BaSr₃Pt (Pmn2₁, no. 31) | r2SCAN+rVV10 | volume: 46.3 Å³/atom
CuFe₂(AsO₄)₂(OH)₂ (P1̄, no. 2) | r2SCAN+U | volume: 11.0 Å³/atom
MgAu₄In (Cmmm, no. 65) | r2SCAN | volume: 18.3 Å³/atom
Rb₃Li₂HgF₉ (P3̄m1, no. 164) | r2SCAN | volume: 15.2 Å³/atom